Relaxed structures from a DFT study of N2H4 adsorbed on Ir(211) precovered with 1.6 (MeCp) per nm²

They can include metastable forms and reference structures, such as a clean host or a free molecule. Learned potentials proposed many of the starting structures, and made any amorphous part.

A slab (C18H25Ir120N2), relaxed in rev-vdW-DF2 with the first 60 atoms held:
165
Lattice="13.643 0 0 -2.7286 13.3674 0 0 0 25" pbc="T T F"
Ir 6.822 0 6
Ir -0.273 1.337 6
Ir 6.276 2.674 6
Ir -0.819 4.01 6
Ir 5.73 5.347 6
Ir -1.364 6.684 6
Ir 5.184 8.02 6
Ir -1.91 9.357 6
Ir 4.639 10.694 6
Ir -2.456 12.031 6
Ir 2.183 0.446 6.788
Ir 8.732 1.782 6.788
Ir 1.637 3.119 6.788
Ir 8.186 4.456 6.788
Ir 1.091 5.792 6.788
Ir 7.64 7.129 6.788
Ir 0.546 8.466 6.788
Ir 7.094 9.803 6.788
Ir 0 11.139 6.788
Ir 6.549 12.476 6.788
Ir 11.187 0.891 7.575
Ir 4.093 2.228 7.575
Ir 10.642 3.565 7.575
Ir 3.547 4.901 7.575
Ir 10.096 6.238 7.575
Ir 3.002 7.575 7.575
Ir 9.55 8.912 7.575
Ir 2.456 10.248 7.575
Ir 9.004 11.585 7.575
Ir 1.91 12.922 7.575
Ir 0 0 8.363
Ir 6.549 1.337 8.363
Ir -0.546 2.674 8.363
Ir 6.003 4.01 8.363
Ir -1.091 5.347 8.363
Ir 5.457 6.684 8.363
Ir -1.637 8.02 8.363
Ir 4.912 9.357 8.363
Ir -2.183 10.694 8.363
Ir 4.366 12.031 8.363
Ir 9.004 0.446 9.151
Ir 1.91 1.782 9.151
Ir 8.459 3.119 9.151
Ir 1.364 4.456 9.151
Ir 7.913 5.792 9.151
Ir 0.819 7.129 9.151
Ir 7.367 8.466 9.151
Ir 0.273 9.803 9.151
Ir 6.822 11.139 9.151
Ir -0.273 12.476 9.151
Ir 4.366 0.891 9.938
Ir 10.914 2.228 9.938
Ir 3.82 3.565 9.938
Ir 10.369 4.901 9.938
Ir 3.274 6.238 9.938
Ir 9.823 7.575 9.938
Ir 2.729 8.912 9.938
Ir 9.277 10.248 9.938
Ir 2.183 11.585 9.938
Ir 8.732 12.922 9.938
Ir 13.347 1.328 10.73
Ir 6.251 2.657 10.725
Ir 12.799 3.996 10.712
Ir 5.701 5.341 10.719
Ir 12.254 6.678 10.706
Ir 5.154 8.022 10.712
Ir 11.703 9.365 10.717
Ir 4.614 10.693 10.725
Ir 11.168 12.028 10.725
Ir 4.072 13.365 10.729
Ir 2.17 0.434 11.479
Ir 8.717 1.767 11.48
Ir 1.624 3.104 11.456
Ir 8.154 4.443 11.459
Ir 1.061 5.781 11.459
Ir 7.606 7.121 11.454
Ir 0.511 8.465 11.458
Ir 7.061 9.807 11.454
Ir -0.03 11.147 11.482
Ir 6.527 12.484 11.48
Ir 10.1 6.233 12.247
Ir 11.19 0.893 12.289
Ir 4.104 2.228 12.331
Ir 10.647 3.559 12.301
Ir 3.549 4.895 12.295
Ir 3.002 7.556 12.274
Ir 9.55 8.901 12.269
Ir 2.463 10.26 12.274
Ir 9.014 11.608 12.286
Ir 1.912 12.927 12.286
Ir 0.008 0.006 13.133
Ir 6.559 1.336 13.131
Ir -0.539 2.669 13.137
Ir 6.008 4.006 13.102
Ir 12.549 5.34 13.086
Ir 5.455 6.691 13.098
Ir 11.999 8.013 13.102
Ir 4.9 9.351 13.145
Ir 11.452 10.701 13.146
Ir 4.369 12.035 13.127
Ir 1.88 1.804 13.769
Ir 8.437 3.159 13.767
Ir 1.31 4.452 13.759
Ir 7.874 5.798 13.784
Ir 0.787 7.122 13.788
Ir 7.341 8.455 13.774
Ir 0.24 9.755 13.761
Ir 6.795 11.093 13.763
Ir 8.949 0.435 13.911
Ir -0.329 12.455 13.914
Ir 10.304 4.908 14.547
Ir 9.749 7.61 14.538
Ir 2.629 8.878 14.489
Ir 9.177 10.204 14.5
Ir 2.106 11.513 14.548
Ir 4.292 0.875 14.567
Ir 10.833 2.239 14.562
Ir 3.758 3.575 14.597
Ir 3.209 6.26 14.591
Ir 8.654 12.863 14.566
H 12.345 5.968 15.671
H 6.922 5.608 15.775
C 9.145 0.477 16.086
N 11.419 5.851 16.145
C -0.105 12.466 16.095
N 10.869 7.206 16.326
C 3.275 0.419 16.392
C 9.768 1.811 16.378
C 0.975 11.465 16.374
C 7.511 12.86 16.387
H 8.144 0.284 16.491
H 11.633 7.888 16.457
H -1.102 12.271 16.503
C 4.683 0.215 16.64
C 11.174 1.637 16.646
C 2.997 4.082 16.564
C 2.705 5.547 16.565
C 11.475 0.188 16.671
H 9.171 2.655 16.727
C 4.437 3.937 16.654
C 5.026 5.252 16.696
C 3.977 6.236 16.657
H 0.746 10.452 16.712
H 7.292 11.853 16.748
C 2.228 12.126 16.657
H 2.699 1.259 16.782
C 6.458 5.539 16.812
H 2.277 3.358 16.948
H 1.765 5.952 16.94
H 4.97 3.055 17.007
H 4.125 7.266 16.981
H 4.341 11.873 17.04
H 13.569 0.151 17.149
H 11.558 5.381 17.051
H 10.253 7.204 17.145
H 5.337 0.915 17.166
H 11.809 2.352 17.175
H 7.008 4.733 17.32
H 6.657 6.513 17.281
H 3.358 10.432 17.349
H 10.028 11.94 17.308
C 3.371 11.529 17.426
C 9.907 13.023 17.458
H 3.308 11.811 18.494
H 9.762 13.218 18.537

A slab (C18H25Ir120N2), relaxed in rev-vdW-DF2 with the first 60 atoms held:
165
Lattice="13.643 0 0 -2.7286 13.3674 0 0 0 25" pbc="T T F"
Ir 6.822 0 6
Ir -0.273 1.337 6
Ir 6.276 2.674 6
Ir -0.819 4.01 6
Ir 5.73 5.347 6
Ir -1.364 6.684 6
Ir 5.184 8.02 6
Ir -1.91 9.357 6
Ir 4.639 10.694 6
Ir -2.456 12.031 6
Ir 2.183 0.446 6.788
Ir 8.732 1.782 6.788
Ir 1.637 3.119 6.788
Ir 8.186 4.456 6.788
Ir 1.091 5.792 6.788
Ir 7.64 7.129 6.788
Ir 0.546 8.466 6.788
Ir 7.094 9.803 6.788
Ir 0 11.139 6.788
Ir 6.549 12.476 6.788
Ir 11.187 0.891 7.575
Ir 4.093 2.228 7.575
Ir 10.642 3.565 7.575
Ir 3.547 4.901 7.575
Ir 10.096 6.238 7.575
Ir 3.002 7.575 7.575
Ir 9.55 8.912 7.575
Ir 2.456 10.248 7.575
Ir 9.004 11.585 7.575
Ir 1.91 12.922 7.575
Ir 0 0 8.363
Ir 6.549 1.337 8.363
Ir -0.546 2.674 8.363
Ir 6.003 4.01 8.363
Ir -1.091 5.347 8.363
Ir 5.457 6.684 8.363
Ir -1.637 8.02 8.363
Ir 4.912 9.357 8.363
Ir -2.183 10.694 8.363
Ir 4.366 12.031 8.363
Ir 9.004 0.446 9.151
Ir 1.91 1.782 9.151
Ir 8.459 3.119 9.151
Ir 1.364 4.456 9.151
Ir 7.913 5.792 9.151
Ir 0.819 7.129 9.151
Ir 7.367 8.466 9.151
Ir 0.273 9.803 9.151
Ir 6.822 11.139 9.151
Ir -0.273 12.476 9.151
Ir 4.366 0.891 9.938
Ir 10.914 2.228 9.938
Ir 3.82 3.565 9.938
Ir 10.369 4.901 9.938
Ir 3.274 6.238 9.938
Ir 9.823 7.575 9.938
Ir 2.729 8.912 9.938
Ir 9.277 10.248 9.938
Ir 2.183 11.585 9.938
Ir 8.732 12.922 9.938
Ir 13.351 1.328 10.723
Ir 6.248 2.668 10.727
Ir 12.801 3.998 10.722
Ir 5.702 5.342 10.72
Ir 12.246 6.686 10.715
Ir 5.157 8.018 10.721
Ir 11.706 9.353 10.718
Ir 4.621 10.692 10.719
Ir 11.161 12.03 10.731
Ir 4.069 13.36 10.729
Ir 8.166 4.447 11.448
Ir 0.511 8.46 11.448
Ir 2.164 0.451 11.478
Ir 8.716 1.769 11.454
Ir 1.616 3.099 11.478
Ir 1.06 5.781 11.458
Ir 7.61 7.128 11.454
Ir 7.066 9.812 11.482
Ir -0.025 11.143 11.456
Ir 6.527 12.463 11.485
Ir 11.196 0.893 12.325
Ir 4.093 2.222 12.285
Ir 10.648 3.562 12.278
Ir 3.558 4.889 12.277
Ir 10.097 6.207 12.291
Ir 2.998 7.598 12.28
Ir 9.553 8.93 12.277
Ir 2.454 10.258 12.264
Ir 9.003 11.595 12.284
Ir 1.918 12.922 12.321
Ir 0.008 0 13.139
Ir 6.556 1.347 13.138
Ir -0.543 2.667 13.108
Ir 6.006 4.015 13.134
Ir -1.089 5.357 13.09
Ir 5.443 6.676 13.135
Ir 4.908 9.361 13.125
Ir -2.181 10.691 13.133
Ir 4.368 12.032 13.13
Ir 11.997 8.022 13.152
Ir 8.408 3.121 13.749
Ir 8.966 0.47 13.769
Ir 1.33 4.483 13.758
Ir 7.88 5.791 13.77
Ir 0.783 7.125 13.774
Ir 7.332 8.426 13.759
Ir 0.226 9.782 13.772
Ir -0.306 12.442 13.766
Ir 1.855 1.772 13.922
Ir 6.765 11.118 13.918
Ir 3.164 6.242 14.496
Ir 9.713 7.557 14.487
Ir 2.675 8.853 14.528
Ir 2.113 11.553 14.533
Ir 4.297 0.858 14.559
Ir 10.851 2.259 14.57
Ir 3.731 3.598 14.557
Ir 10.315 4.942 14.638
Ir 9.204 10.191 14.553
Ir 8.643 12.919 14.56
C 2.094 1.81 16.105
C 6.989 11.134 16.095
H -0.79 4.993 16.157
C 11.893 4.49 16.265
C 3.219 0.855 16.398
C 11.742 3.017 16.356
C 2.691 3.159 16.386
C 8.11 10.175 16.392
C 7.587 12.481 16.376
H 1.108 1.581 16.529
H 6.003 10.919 16.531
C 10.332 2.772 16.602
C 4.104 3.024 16.637
H 7.562 3.659 16.571
N 2.789 9.579 16.562
H 0.995 10.502 16.633
N 1.979 10.806 16.572
C 8.998 12.343 16.641
C 4.445 1.583 16.65
H 12.564 2.381 16.692
H 2.083 3.993 16.74
C 9.665 4.107 16.682
C 10.688 5.12 16.733
H 3.768 9.864 16.686
C 9.333 10.9 16.656
H 6.968 13.308 16.722
H 7.917 9.166 16.763
H 0.285 13.221 16.787
H 6.572 1.55 16.99
H -2.186 10.842 16.988
H 4.723 3.765 17.148
H 7.927 5.321 17.07
H 10.586 6.131 17.126
H 9.939 1.933 17.181
C 8.258 4.277 17.16
H 9.612 13.077 17.17
H 5.782 0 17.269
H 2.518 8.934 17.318
H 10.632 9.296 17.281
C 5.657 1.086 17.387
C 10.538 10.385 17.39
H 2.213 11.404 17.38
H 8.181 3.967 18.22
H 5.588 1.328 18.465
H 10.471 10.634 18.465

A slab (C18H25Ir120N2), relaxed in rev-vdW-DF2 with the first 60 atoms held:
165
Lattice="13.643 0 0 -2.7286 13.3674 0 0 0 25" pbc="T T F"
Ir 6.822 0 6
Ir -0.273 1.337 6
Ir 6.276 2.674 6
Ir -0.819 4.01 6
Ir 5.73 5.347 6
Ir -1.364 6.684 6
Ir 5.184 8.02 6
Ir -1.91 9.357 6
Ir 4.639 10.694 6
Ir -2.456 12.031 6
Ir 2.183 0.446 6.788
Ir 8.732 1.782 6.788
Ir 1.637 3.119 6.788
Ir 8.186 4.456 6.788
Ir 1.091 5.792 6.788
Ir 7.64 7.129 6.788
Ir 0.546 8.466 6.788
Ir 7.094 9.803 6.788
Ir 0 11.139 6.788
Ir 6.549 12.476 6.788
Ir 11.187 0.891 7.575
Ir 4.093 2.228 7.575
Ir 10.642 3.565 7.575
Ir 3.547 4.901 7.575
Ir 10.096 6.238 7.575
Ir 3.002 7.575 7.575
Ir 9.55 8.912 7.575
Ir 2.456 10.248 7.575
Ir 9.004 11.585 7.575
Ir 1.91 12.922 7.575
Ir 0 0 8.363
Ir 6.549 1.337 8.363
Ir -0.546 2.674 8.363
Ir 6.003 4.01 8.363
Ir -1.091 5.347 8.363
Ir 5.457 6.684 8.363
Ir -1.637 8.02 8.363
Ir 4.912 9.357 8.363
Ir -2.183 10.694 8.363
Ir 4.366 12.031 8.363
Ir 9.004 0.446 9.151
Ir 1.91 1.782 9.151
Ir 8.459 3.119 9.151
Ir 1.364 4.456 9.151
Ir 7.913 5.792 9.151
Ir 0.819 7.129 9.151
Ir 7.367 8.466 9.151
Ir 0.273 9.803 9.151
Ir 6.822 11.139 9.151
Ir -0.273 12.476 9.151
Ir 4.366 0.891 9.938
Ir 10.914 2.228 9.938
Ir 3.82 3.565 9.938
Ir 10.369 4.901 9.938
Ir 3.274 6.238 9.938
Ir 9.823 7.575 9.938
Ir 2.729 8.912 9.938
Ir 9.277 10.248 9.938
Ir 2.183 11.585 9.938
Ir 8.732 12.922 9.938
Ir 6.798 0 10.721
Ir 13.344 1.333 10.723
Ir 6.252 2.658 10.719
Ir 12.8 3.998 10.715
Ir 5.701 5.343 10.719
Ir 12.256 6.681 10.712
Ir 5.152 8.015 10.713
Ir 11.704 9.359 10.717
Ir 4.608 10.691 10.725
Ir 11.162 12.024 10.721
Ir 2.16 0.442 11.45
Ir 8.708 1.765 11.483
Ir 1.616 3.115 11.454
Ir 8.156 4.444 11.46
Ir 1.063 5.787 11.462
Ir 7.607 7.118 11.456
Ir 0.522 8.456 11.459
Ir 7.062 9.805 11.455
Ir -0.028 11.137 11.456
Ir 6.519 12.483 11.484
Ir 11.191 0.893 12.282
Ir 4.092 2.244 12.286
Ir 10.649 3.561 12.301
Ir 3.545 4.907 12.299
Ir 10.104 6.232 12.251
Ir 2.998 7.57 12.329
Ir 9.55 8.896 12.272
Ir 2.458 10.241 12.291
Ir 9.013 11.603 12.278
Ir 1.914 12.908 12.287
Ir 0.007 0.007 13.124
Ir 6.546 1.337 13.145
Ir -0.535 2.664 13.139
Ir 6.004 4.005 13.098
Ir -1.088 5.341 13.096
Ir 5.459 6.689 13.105
Ir -1.633 8.019 13.124
Ir 4.913 9.346 13.115
Ir 4.365 12.034 13.108
Ir -2.186 10.704 13.154
Ir 1.891 1.772 13.778
Ir 8.433 3.154 13.766
Ir 1.316 4.441 13.761
Ir 7.875 5.794 13.787
Ir 0.791 7.124 13.796
Ir 7.34 8.455 13.775
Ir 0.213 9.796 13.757
Ir 6.799 11.094 13.76
Ir -0.303 12.476 13.781
Ir 8.951 0.434 13.916
Ir 4.26 0.87 14.501
Ir 10.307 4.898 14.541
Ir 9.754 7.614 14.535
Ir 9.181 10.203 14.496
Ir 8.658 12.862 14.55
Ir 10.836 2.236 14.557
Ir 3.766 3.517 14.597
Ir 3.218 6.209 14.6
Ir 2.663 8.924 14.574
Ir 2.13 11.598 14.57
H 12.262 6.046 15.712
H 6.939 5.526 15.784
C 9.182 0.466 16.1
N 11.352 5.847 16.185
C 3.312 11.214 16.347
C 9.81 1.799 16.387
N 10.705 7.148 16.413
C 3.562 9.747 16.355
H -0.682 9.853 16.417
C 7.553 12.849 16.387
H 8.188 0.276 16.526
H 4.563 9.338 16.51
H 4.115 11.941 16.463
C 11.524 0.174 16.649
C 11.221 1.624 16.632
C 2.998 3.99 16.567
C 2.73 5.46 16.565
C 4.019 6.124 16.644
C 4.434 3.817 16.671
C 5.048 5.116 16.696
H 11.394 7.854 16.711
H 9.219 2.64 16.751
C 6.484 5.385 16.817
C 2.322 9.116 16.777
C 1.947 11.417 16.796
H 7.34 11.841 16.75
H 2.268 3.264 16.923
H 0.006 0.054 16.988
H 4.947 2.915 17.007
H 1.799 5.871 16.96
H 4.2 7.138 17
C 1.344 10.14 17.009
H 11.865 2.339 17.149
H 11.524 5.35 17.071
H 9.989 7.027 17.137
H 2.217 8.112 17.184
H 1.527 12.351 17.167
H 7.034 4.546 17.267
H 10.045 11.903 17.282
H 6.689 6.325 17.35
C -0.082 9.907 17.352
C 9.985 12.996 17.386
H -0.209 8.959 17.898
H -0.499 10.732 17.949
H 9.922 13.249 18.461

A slab (C18H25Ir120N2), relaxed in rev-vdW-DF2 with the first 60 atoms held:
165
Lattice="13.643 0 0 -2.7286 13.3674 0 0 0 25" pbc="T T F"
Ir 6.822 0 6
Ir -0.273 1.337 6
Ir 6.276 2.674 6
Ir -0.819 4.01 6
Ir 5.73 5.347 6
Ir -1.364 6.684 6
Ir 5.184 8.02 6
Ir -1.91 9.357 6
Ir 4.639 10.694 6
Ir -2.456 12.031 6
Ir 2.183 0.446 6.788
Ir 8.732 1.782 6.788
Ir 1.637 3.119 6.788
Ir 8.186 4.456 6.788
Ir 1.091 5.792 6.788
Ir 7.64 7.129 6.788
Ir 0.546 8.466 6.788
Ir 7.094 9.803 6.788
Ir 0 11.139 6.788
Ir 6.549 12.476 6.788
Ir 11.187 0.891 7.575
Ir 4.093 2.228 7.575
Ir 10.642 3.565 7.575
Ir 3.547 4.901 7.575
Ir 10.096 6.238 7.575
Ir 3.002 7.575 7.575
Ir 9.55 8.912 7.575
Ir 2.456 10.248 7.575
Ir 9.004 11.585 7.575
Ir 1.91 12.922 7.575
Ir 0 0 8.363
Ir 6.549 1.337 8.363
Ir -0.546 2.674 8.363
Ir 6.003 4.01 8.363
Ir -1.091 5.347 8.363
Ir 5.457 6.684 8.363
Ir -1.637 8.02 8.363
Ir 4.912 9.357 8.363
Ir -2.183 10.694 8.363
Ir 4.366 12.031 8.363
Ir 9.004 0.446 9.151
Ir 1.91 1.782 9.151
Ir 8.459 3.119 9.151
Ir 1.364 4.456 9.151
Ir 7.913 5.792 9.151
Ir 0.819 7.129 9.151
Ir 7.367 8.466 9.151
Ir 0.273 9.803 9.151
Ir 6.822 11.139 9.151
Ir -0.273 12.476 9.151
Ir 4.366 0.891 9.938
Ir 10.914 2.228 9.938
Ir 3.82 3.565 9.938
Ir 10.369 4.901 9.938
Ir 3.274 6.238 9.938
Ir 9.823 7.575 9.938
Ir 2.729 8.912 9.938
Ir 9.277 10.248 9.938
Ir 2.183 11.585 9.938
Ir 8.732 12.922 9.938
Ir 6.795 0.003 10.724
Ir 13.344 1.339 10.722
Ir 6.255 2.669 10.726
Ir 12.802 4.008 10.731
Ir 5.705 5.337 10.73
Ir 12.254 6.674 10.726
Ir 5.157 8.012 10.718
Ir 11.704 9.346 10.715
Ir 4.616 10.691 10.717
Ir 11.159 12.026 10.713
Ir 2.155 0.45 11.451
Ir 8.705 1.785 11.483
Ir 1.615 3.127 11.477
Ir 8.168 4.439 11.476
Ir 1.073 5.776 11.479
Ir 7.621 7.118 11.451
Ir 0.513 8.45 11.455
Ir 7.065 9.799 11.452
Ir -0.032 11.131 11.459
Ir 6.525 12.481 11.459
Ir 11.196 0.888 12.319
Ir 4.104 2.243 12.287
Ir 10.643 3.554 12.285
Ir 3.549 4.908 12.29
Ir 10.11 6.22 12.284
Ir 3.006 7.574 12.31
Ir 9.538 8.939 12.293
Ir 2.457 10.238 12.256
Ir 9.004 11.587 12.273
Ir 1.919 12.9 12.28
Ir 6.542 1.342 13.144
Ir -0.544 2.676 13.131
Ir 6.005 4.01 13.132
Ir -1.088 5.345 13.13
Ir 5.456 6.682 13.127
Ir 4.917 9.347 13.13
Ir -2.173 10.689 13.093
Ir 4.37 12.025 13.139
Ir -2.725 13.365 13.102
Ir 11.999 8.021 13.15
Ir 8.975 0.409 13.768
Ir 1.886 1.737 13.759
Ir 7.87 5.817 13.755
Ir 0.772 7.158 13.761
Ir 7.347 8.458 13.772
Ir 0.234 9.803 13.779
Ir 6.775 11.119 13.753
Ir -0.304 12.472 13.772
Ir 8.399 3.118 13.918
Ir 1.307 4.437 13.901
Ir 4.266 0.845 14.502
Ir 9.727 7.55 14.491
Ir 2.663 8.9 14.525
Ir 2.114 11.619 14.523
Ir 10.835 2.196 14.553
Ir 3.737 3.503 14.568
Ir 10.274 4.929 14.575
Ir 3.18 6.242 14.564
Ir 9.244 10.193 14.644
Ir 8.695 12.87 14.563
C 8.627 3.17 16.101
C 1.476 4.472 16.075
H -2.002 11.153 16.105
C 10.564 11.241 16.235
H 4.149 10.028 16.287
C 9.855 12.541 16.326
C 9.705 2.167 16.373
C 2.568 3.487 16.378
C 9.258 4.502 16.428
C 2.101 5.805 16.371
H 7.629 2.965 16.509
H 0.472 4.271 16.472
N 3.173 9.738 16.452
H 13.105 0.084 16.63
C 10.95 2.847 16.642
H 7.523 5.794 16.562
N 2.382 10.97 16.577
C 8.466 12.223 16.606
H 9.461 1.159 16.708
H 2.346 2.478 16.728
C 3.801 4.176 16.678
C 10.672 4.295 16.652
C 3.505 5.627 16.652
H 1.499 6.648 16.716
C 9.709 10.194 16.726
H 6.262 10.416 16.674
C 8.373 10.734 16.695
H 1.449 10.698 16.91
C 8.454 5.574 17.112
H 7.203 8.957 17.062
H 10.018 9.228 17.122
H 11.808 2.41 17.155
H 5.885 4.111 17.204
H 11.317 5.011 17.166
H 4.14 6.34 17.185
H 9.024 6.514 17.188
C 7.15 10.045 17.212
H 2.812 11.633 17.239
H 7.794 12.848 17.2
H 5.049 2.544 17.334
H 3.125 9.163 17.306
C 4.939 3.628 17.487
H 8.186 5.242 18.133
H 7.02 10.256 18.29
H 4.772 3.819 18.564
